DFT results

Calculations on ZrCrCo4 (F-43m) with r²SCAN yield a reflectance at 450 nm of 56 %, a reflectance at 550 nm of 61 %, a reflectance at 633 nm of 59 % and a reflectance at 650 nm of 59 %.